Within hybrid DFT (HSE06), F on N's site with added H near the interface of Al2O3 on GaN(0001) (depth 6.2 Å in the GaN, Ga-polar (0001) face against Al₂O₃, interface 1) (remark: one site in one model; its depth differs with its charge; this method missed its lab check) is found to have an isotropic 69Ga hyperfine splitting constant of the atom bearing the most spin density, in the +2 charge state of 1909.4 MHz.